Simulation summary

diamond cubic Si (Fd-3m), Au on Si's site next to interstitial F, net spin 2 μB at charge 0 and 1 μB at charge -1
functional: r2SCAN
remark: it has rearranged away from the named sites; the spin is unsure; a lower electronic state was found; such energies were too low in their lab check
vertical defect-to-conduction-band transition energy, initial charge -1: 0.30 eV
vertical optical emission energy, defect to valence band, charge -1 before capture: 0.47 eV

amorphous indium zinc oxide with an atomic In:Zn ratio of 1:2, O atom (bonded to 2 In and 1 Zn; 3.33 Å from the defect) at an O vacancy (charge 0; the missing O was bonded to 2 In and 3 Zn; nearest metals Zn at 2.0 Å, In at 2.0 Å, Zn at 2.1 Å, In at 2.2 Å and Zn at 2.5 Å)
functional: LAK on r2SCAN geometries
remark: such values missed their lab check; a learned potential made the glass; it may ionize in a larger cell
¹⁷O NMR quadrupolar coupling parameter C_Q: 2.65 MHz